First-principles data

With HSE, we obtain for a B–vacancy defect pair (BC–VC) in 3C-carborundum (space group F-43m) (lowest formation energy configuration for each q) (remark: not checked against measurements) a ΔE_form at ε_vol = -1.5% (hydrostatic), q = +1, EF at VBM of 82 meV, a ΔE_form at ε_vol = +1.5% (hydrostatic), q = +1, EF at VBM of -91 meV, a change in defect formation energy at -2% biaxial strain in the (001) plane, most favorable orientation, charge state +1, Fermi level at the VBM of 116 meV, a change in defect formation energy at +2% biaxial strain in the (001) plane, most favorable orientation, charge state +1, Fermi level at the VBM of -82 meV, a change in defect formation energy at -1% strain under uniaxial stress along [110] for charge state +1, most favorable orientation, Fermi level at the VBM of 73 meV and a change in defect formation energy at +1% strain under uniaxial stress along [110] for charge state +1, most favorable orientation, Fermi level at the VBM of -24 meV.
With HSE, we obtain for a B–Co defect pair (B_Si–Co_i) in elemental silicon (lowest formation energy configuration for each q) a formation energy relative to the unstrained crystal at -1.5% hydrostatic volume strain, defect charge 0 of -121 meV, a formation energy relative to the unstrained crystal at +1.5% hydrostatic volume strain, defect charge 0 of 116 meV, a ΔEf at -2% biaxial strain in the (001) plane, lowest-energy defect orientation, q = 0 of -203 meV, a ΔEf at +2% biaxial strain in the (001) plane, lowest-energy defect orientation, q = 0 of 194 meV, a formation energy at -1% strain under [110] uniaxial stress relative to the unstrained crystal, charge state 0, energetically most favourable orientation of -58 meV and a formation energy at +1% strain under [110] uniaxial stress relative to the unstrained crystal, charge state 0, energetically most favourable orientation of 34 meV.